- fluorine-terminated α-phase Al2O3(1-102), terminal F 8.2 nm⁻², bridging F 8.2 nm⁻², etch step *AlF + *O + HF(g) + HF(g) → *AlF-F + *O-H + HF(g), where F is shared with Al (HF splitting its H-F bond over AlF and O, with a second HF as the proton's relay), at a site with one Al that starts bonded to O at 1.83, O at 1.85, O at 1.88, O at 1.94, O at 2.00 and F at 1.93 Å, 1.22 nm² cell: rev-vdW-DF2//r2SCAN+rVV10 (remark: not checked against measurements; a barrierless path may exist; a higher saddle may lie on the way; other bonds change too; the barrier may be largely the molecule's release from another site; the product isn't quite the equation's; the saddle covers only a later part of the step; the saddle covers only part of the step; the surface is metastable, as it has a lower form) transition-state energy relative to the adsorbed products 2.27 eV
- Si dangling bond back-bonded to three O atoms near the Si(001)/SiO2 interface, model 3, 3.6 Å into the amorphous SiO2 from interface 2, total charge 0, reaction: Si-H + NH3 → Si-NH2 + H2: HSE06 (remark: one path at one site in one model; an end point may not be fully relaxed; the products have a lower arrangement; not checked against measurements) energy of the transition state relative to the final state 1.64 eV
- clean (10-10) surface of AlN, reaction WF6 → WF5* + F* (dissociative adsorption), surface cell area 0.93 nm²: RPBE//r2SCAN+rVV10 (remark: r2SCAN+rVV10 missed its lab check on barriers; a lower path may exist; other bonds change too) ΔE‡_rev 2.78 eV
- Si0.5Ge0.5(100)-(2×1), with one H on each dimer atom, etch step (*Ge)SiH3 + *Ge-H → *Ge + *Ge + SiH4(g) (SiH4 leaving, with a neighbour's H; once the site has reacted with 2 H2), at the Si that starts bonded to H at 1.48, H at 1.48, H at 1.49 and Ge at 2.39 Å, whose 2.39 Å bond breaks, 1.22 nm² cell: HSE06-D3(BJ)//r2SCAN+rVV10 with a ωB97M-V cluster correction (remark: r2SCAN+rVV10 missed its lab check on barriers; may include the relief of strain in an etched pit; one random arrangement of the alloy) transition-state energy relative to the adsorbed products 0.51 eV
- GaN(0001) with every outermost Ga singly capped (NH2:NH3 = 3:1), etch step *Ga + *NH2 + HI(g) → *Ga-I + NH3(g) (HI turning NH2 into NH3), surface unit cell of 1.05 nm²: r2SCAN+rVV10 (remark: not checked against measurements; a higher saddle may lie on the way; the polar slab has an unscreened field; the saddle covers only a later part of the step; the saddle covers only part of the step; the saddle may be that of another motion) ETS − E_products(ads) 0.78 eV
- otherwise clean silicon (001)-(2×1) surface, reaction AsH* → As* + H* (decomposition of an adsorbed fragment; the group's H moves to a surface Si atom that is two bonds from its site) bridging the two atoms of one dimer (Si and Si), surface cell area 2.36 nm²: HSE06-D3(BJ)//r2SCAN+rVV10 (remark: r2SCAN+rVV10 missed its lab check on barriers; a spin crossing wasn't calculated; its electronic state is in doubt; the path was followed in a higher electronic state) ΔE‡_rev 0.96 eV
- SiO2(101) surface in the α-cristobalite phase with a silanol number of 4.9 OH/nm² (single silanols), etch step (*O)SiF3 + H2O(g) + H2O(g) → *OH + H2O(g) + SiF3(OH)(g) (H2O breaking the last Si-O back bond, with a second H2O as the proton's relay; once the site has reacted with 2 HF), 1.63 nm² supercell: HSE06-D3(BJ)//r2SCAN+rVV10 with a CCSD(T) cluster correction (remark: r2SCAN+rVV10 missed its lab check on barriers; a higher saddle may lie on the way; the saddle covers only a later part of the step; the saddle covers only part of the step) transition-state energy relative to the adsorbed products 0.83 eV
- Si_3≡C• defect near the interface of SiO2 on the polar faces of 4H-SiC, 0.8 Å into the 4H-SiC from interface 2, the C face, (000-1), of 4H-SiC against SiO2, total charge 0, reaction: C-H + HCl → C-Cl + H2: r2SCAN+rVV10 (remark: one path at one site in one model; an end point may not be fully relaxed; the products have a lower arrangement; not checked against measurements) energy of the transition state relative to the final state 1.38 eV
- La2O3 (0001) (hexagonal, hydroxylated, 10.0 OH/nm²), reaction O-H* + AlMe3 → O-AlMe2* + CH4 (first ligand exchange), surface cell area 1.20 nm²: rev-vdW-DF2//r2SCAN+rVV10 (remark: r2SCAN+rVV10 missed its lab check on barriers; other bonds change too) barrier for the back reaction of the adsorbed products 1.91 eV
- amorphous Si3N4 surface bearing 4.3 fluorine atoms and 4.3 NH groups per square nanometer, etch step (*N)3SiF + HF(g) + NH3(g) → (*N)2SiF2 + *NH + NH3(g) (HF breaking the Si-N back bond, with NH3 as the proton's relay), reacting Si: initial d(Si-F) = 1.58 Å, d(Si-N) = 1.73, 1.77, 1.80 Å, 1.80 Å bond broken, 1.16 nm² supercell: RPBE//r2SCAN+rVV10 (remark: r2SCAN+rVV10 missed its lab check on barriers; a barrierless path may exist; a higher saddle may lie on the way; a lower path may exist; its edge-sharing tetrahedra may be unusually reactive; one patch of a glass that a learned potential made; one site of one small amorphous model; the saddle covers only a later part of the step; the saddle covers only part of the step; the surface is metastable, as it has a lower form) transition-state energy relative to the adsorbed products 3.23 eV